Calculated properties

The reaction Hf(MeCp)2Me(OMe) → C14H19HfO* + H* (by C-H scission; Hf(MeCp)2Me(OMe) = methoxo(methyl)bis(methylcyclopentadienyl)hafnium) at a full inhibitor layer of bis(dimethylamino)dimethylsilane (bound by SiMe2(NMe2)2 → SiC6H17N2* + ½ H2; 1.9 per nm²), less one molecule per cell, on pristine Ru(0001) (1.57 nm² cell, gas at 10 Pa) was studied in transition-state theory on optB88-vdW//r2SCAN+rVV10 (remark: not checked against measurements; with estimated vibrations), where its Arrhenius activation energy of the reaction from the adsorbed state at 250 °C equals 0.55 eV, its log10 of the first-order rate constant for reaction of the adsorbed species, in s⁻¹, at 250 °C equals 7.8, its common logarithm of the rate coefficient for the reverse process (per second) at 250 °C equals 6.1 and its log10 of the reaction probability per surface collision at 250 °C equals -0.1. The reaction Ru(dmbd)(CO)3 → Ru(dmbd)(CO)2* + CO (Ru(dmbd)(CO)3 = tricarbonyl(2,3-dimethylbutadiene)ruthenium) on non-crystalline HfO2 with 6.7 surface OH groups per square nanometer (1.19 nm² cell, gas at 10 Pa) was studied in transition-state theory on r2SCAN+rVV10 (remark: this method missed its lab check on sticking probabilities; one patch of a glass that a learned potential made; other bonds change too; the saddle may be that of another motion), where its Arrhenius activation energy of the reaction from the adsorbed state at 250 °C equals 1.78 eV, its log10 of the prefactor of the reaction from the adsorbed state in s⁻¹ at 250 °C equals 13.2, its log10 of the first-order rate constant for reaction of the adsorbed species, in s⁻¹, at 250 °C equals -3.9, its common logarithm of the rate coefficient for the reverse process (per second) at 250 °C equals 8.6 and its log10 of the reaction probability per surface collision at 250 °C equals -12.8. The reaction MoCp2H2 → C10H11Mo* + H* (by C-H scission; MoCp2H2 = bis(cyclopentadienyl)dihydridomolybdenum) at a full inhibitor layer of bis(dimethylamino)dimethylsilane (bound by SiMe2(NMe2)2 → SiC4H12N* + C2H6N*; 1.3 per nm²) on pristine W(110) (1.48 nm² cell, gas at 10 Pa) was studied in transition-state theory on rev-vdW-DF2//r2SCAN+rVV10 (remark: not checked against measurements; an unconfirmed saddle; other bonds change too; the inhibitors move aside, over an unknown barrier; the top may be a constrained point on the way into the layer; with estimated vibrations), where its Arrhenius activation energy of the reaction from the adsorbed state at 250 °C equals 0.95 eV, its log10 of the first-order rate constant for reaction of the adsorbed species, in s⁻¹, at 250 °C equals 2.8, its common logarithm of the rate coefficient for the reverse process (per second) at 250 °C equals 4.1 and its log10 of the reaction probability per surface collision at 250 °C equals -9.5. The reaction Ru(C5H5)* + H2 → RuH* + CpH on TiN(111), with a full layer of O in the places of the next N, and H on one O in three, carrying the product of O-H* + RuCp2 → O-Ru(C5H5)* + CpH (0.93 nm² cell, gas at 10 Pa) was studied in transition-state theory on rev-vdW-DF2//r2SCAN+rVV10 (remark: not checked against measurements; a higher saddle may lie on the way; an unconfirmed saddle; its electronic state is in doubt; the saddle covers only an earlier part of the step; with estimated vibrations), where its Arrhenius activation energy of the reaction from the adsorbed state at 250 °C equals 2.00 eV, its log10 of the first-order rate constant for reaction of the adsorbed species, in s⁻¹, at 250 °C equals -7.6 and its log10 of the reaction probability per surface collision at 250 °C equals -27.2.